cubic perovskite BaNbO3, under 10 GPa pressure | PBEsol+SOC | average DOS within approximately ±0.2 eV of the Fermi level 0.230 states/eV per atom
Ta3MoZn2C2 (P3m1) | DFT (r2SCAN) | mass density 11.77 g/cm³ | mean nearest-neighbor separation 2.310 Å | a-axis lattice constant 3.100 Å | length of lattice vector c 13.46 Å | mean distance d_avg of the 12 nearest atoms from the Zn site 2.959 Å